DFT results

| crystal | method | remark | k_edge per path for hopping along the step foot (T = 25 °C) [s⁻¹] | k_edge per path for hopping along the step foot (T = 100 °C) [s⁻¹] | k_edge per path for hopping along the step foot (T = 250 °C) [s⁻¹] | k_edge per path for hopping along the step foot (T = 400 °C) [s⁻¹] |
|---|---|---|---|---|---|---|
| single Ir adatom at a B-type step on Ir(111) with 50% Cu in the edge row, at every other site | transition-state theory on RPBE with r²SCAN+rVV10's prefactor | the same calculation in r2SCAN+rVV10 missed its lab check on barriers; the adatom is metastable, as it's lower once it enters or rearranges the surface; the added element's arrangement is assumed | 57 | 7100 | 1.8e+06 | 3.8e+07 |
| single Mo adatom at a triangular-microfacet step edge (B step) on the (111) face of Rh | transition-state theory on r²SCAN+rVV10 with PBEsol's prefactor | this method missed its lab check on barriers; the adatom is metastable, as it's lower once it enters or rearranges the surface; the slab's magnetism may be an artefact | 1800 | 110000 | 1.3e+07 | 1.7e+08 |
| one adsorbed Cu atom at an A-type step (square microfacet) of Cu(111) with an alternating Cu–W step edge | transition-state theory on PBEsol | the same calculation in r2SCAN+rVV10 missed its lab check on barriers; the added element's arrangement is assumed | 150000 | 4.6e+06 | 2.3e+08 | 2.1e+09 |